First-principles data

- delta-hafnium mononitride, (001) facet, 20.4 Å film: PBE surface energy per unit area 1.44 J m-2
- rutile titania (space group P42/mnm, No. 136), (100) facet, 11.5 Å film: revPBE electron affinity χ 5.45 eV [expt.: TiO2 (rutile, P42/mnm): electron affinity 4 eV]
- TaWTe4 (space group P-6m2): optB88-vdW elastic modulus C33 41.76 GPa, elastic modulus C44 11.10 GPa
- rock-salt SnTe (space group Fm-3m), (001) surface, 15.7 Å film: WC (remark: doubtful: it includes the strain energy of another functional's geometry) surface energy per unit area 0.27 J m-2